DFT results

At the r2SCAN+rVV10 level, the Ti3Sn7O20 (100) surface (space group Cmmm) shows a surface energy per unit area of 1.33 J/m2. According to HSE06 with independent particles, rosiaite (lead metaantimonate) (wavelength: 589) has a HSE06 absorption coefficient at 589 nm of 0 per μm, an electronic contribution to the relative permittivity from HSE06 bands at the independent-particle level of 3.78 and a V_d (HSE06 bands) of 27.3.